1. TiHfAsP in P-3m1, (11-20) face, 9.0 Å film: BEEF-vdW electronic DOS in a window of about ±0.2 eV centered on the Fermi energy 0.590 states/eV per atom
2. intermetallic Ta3W2Mo4 in P-3m1, neutral vacant Mo site (next to 4 Ta and 4 W), 36-atom cell: GGA-PBEsol electronic DOS in a window of about ±0.4 eV centered on the Fermi energy 0.565 states/eV per atom
3. alpha-PbO2 in Pbcn, C substitutional on Pb, 1 in 8: HSE06 computed highest occupied to lowest unoccupied eigenvalue gap 0.646 eV
4. RbZnP in P63/mmc, (11-20) surface, 6.1 Å film: HSE06 computed minimum direct energy gap 1.753 eV
5. GaAl4P4As in Cm, (010) surface, 7.8 Å film: HSE06 surface formation energy 0.91 J m-2
6. Nb5TaAs2P4 in Cm, neutral O interstitial defect, 36-atom cell: v2-sregTM electronic DOS in a window of about ±0.4 eV centered on the Fermi energy 0.260 states/eV per atom
7. intermetallic TiPdIn in P63/mmc, neutral Pd-on-Ti antisite, 36-atom cell: HISS electronic DOS in a window of about ±0.4 eV centered on the Fermi energy 0.419 states/eV per atom
8. Ba3FeBi2O9 in P-3m1, neutral O vacancy (next to 1 Fe), 30-atom cell: HSE12s total spin moment ms of the cell 8.002 Bohr magnetons, maximum spin magnetic moment on a single atom 4.194 Bohr magnetons
9. Zn2Cd3S3Te2 in Cm: HSE06 computed largest eigenvalue gap in the neighborhood of the Fermi level 1.484 eV, computed highest occupied to lowest unoccupied eigenvalue gap 1.484 eV
10. scandium germanide (ScGe3) in P63/mmc: LDA (remark: doubtful: it includes the strain energy of another functional's geometry) ΔEf -0.36 eV per atom
11. hafnium zirconium nitride (HfZr2N) in Cmc21, (100) face, 8.0 Å film: HSE06 (remark: doubtful: it includes the strain energy of another functional's geometry) surface formation energy 2.21 J m-2
12. HgPbBaO2Br2 in Cm, (010) face, 8.2 Å film: GGA-PBEsol computed bandgap energy 2.82 eV
13. barium calcium tantalum oxide (BaCaTa2O6) in P4/mmm: r²SCAN cell length a 4.043 Å, unit cell dimension c 8.076 Å
14. TlIn4I5 in C2/m, Pb substituting for In (site 2 of 2), 1 in 12: GGA-PBEsol (remark: doubtful) substitution energy 0.81 eV
15. 2H-ScCuO2 in P63/mmc, Mn substituting for Sc, 1 in 8: WC (remark: doubtful: it includes the strain energy of another functional's geometry) substitution energy 5.23 eV
16. Sc2Au4ZnGa in R-3m: HSE06 computed bandgap energy 0.00 eV
17. Mg4Be2Te3Se2S in Cm: N12-SX computed bandgap energy 2.86 eV
18. Rb2Cs2TeSe in Imma: r²SCAN average distance between Se and its 8 nearest neighbours 3.614 Å
19. indium aluminum fluoride (In2AlF6) in C2/m, (010) face, 14.5 Å film: GGA-PBEsol electronic DOS in a window of about ±0.2 eV centered on the Fermi energy 0.060 states/eV per atom
20. magnesium tin selenide (Mg3SnSe4) in I-42m, (100) face, 15.4 Å film: MS0 ionization potential (IP) 5.45 eV
21. intermetallic Pd2InPb3 in Fmm2: r²SCAN ρ 11.53 g/cm³, average nearest-neighbor distance 2.915 Å, cell length a 5.856 Å, lattice parameter b 9.553 Å, unit cell dimension c 9.777 Å, average distance between In and its 15 nearest neighbours 3.387 Å
22. intermetallic PdAu in C2/m: mBEEF electronic DOS in a window of about ±0.4 eV centered on the Fermi energy 0.941 states/eV per atom
23. VB2F8 in C2/m, O substitutional on F (site 3 of 3), 3.12% O: HSE06+D3(BJ) computed highest occupied to lowest unoccupied eigenvalue gap 2.542 eV, total spin moment ms of the cell 11 Bohr magnetons, maximum spin magnetic moment on a single atom 2.736 Bohr magnetons
24. intermetallic Ca3Pt4Zn7 in P-1, Cd substitutional on Zn (next to 3 Pt and 5 Zn), 1 in 14: HISS electronic DOS in a window of about ±0.4 eV centered on the Fermi energy 0.308 states/eV per atom